First-principles data

With r²SCAN+D3(BJ), we obtain for monoclinic GeSeS in P2/m (same cell size and shape as SiSeS) a min. optical phonon freq. at Γ (imag. as negative) of 100.6 cm-1.

With PET-MAD-S 1.6 (machine-learned potential), we obtain for CaZnSbH in R-3m an enthalpy of formation of -0.6 eV per atom.

Calculations on TiSn3Te3S5 in Pm with rVV10 yield an enthalpy of formation of -0.5 eV per atom.

Calculations on BaCaBiF in P4/nmm with SevenNet-l3i5+D3(BJ) (machine-learned potential) (remark: without LO-TO splitting) yield a highest-frequency Γ mode without LO–TO splitting of 208 cm-1.

With hybrid DFT (HSE06), we obtain for orthorhombic BaCuInSn$_{2}$ in Imm2 (same cell size and shape as BaPtInSn$_{2}$) a calculated bandgap energy of 0.0 eV.

Calculations on rhombohedral ordered Ga$_{0.4}$Al$_{0.6}$ in R-3m with r²SCAN-L (remark: doubtful: it includes the strain energy of another functional's geometry) yield an enthalpy of formation of 0.1 eV per atom.

With r²SCAN+SOC, we obtain for orthorhombic TaAlPt$_{3}$ in Cmcm a V/N of 16 Å^3/atom.

With DFT (r2SCAN), we obtain for rhombohedral Hf$_{2}$TiCN in R3m a bulk resistivity × MFP, c direction of 16.32 10⁻¹⁶ Ω m².

Calculations on monoclinic ordered Hf$_{0.5}$Zr$_{0.5}$S$_{2}$ in P2/m (-3% [010] uniaxial strain) with rVV10 (remark: without LO-TO splitting) yield a highest-frequency Γ mode without LO–TO splitting of 335 cm-1.

With DFT (r2SCAN), we obtain for rhombohedral CsIrSe$_{2}$ in R-3m an enthalpy of formation of -0.7 eV per atom.

With DFT (r2SCAN), we obtain for tetragonal Cu$_{2}$InAlS$_{4}$ in I-42m a min. optical phonon freq. at Γ (imag. as negative) of 73.72 cm-1, an average lattice thermal conductivity at 300 K of 7.109 W/m·K, a κ$_{ph}$(300 K) perpendicular to the c axis of 7.185 W/m·K and an orientation-averaged phonon thermal conductivity at 300 K for isotopically pure material of 7.141 W/m·K.

Calculations on CoPS in Pmn21 with hybrid DFT (HSE06) yield a V/N of 13 Å^3/atom.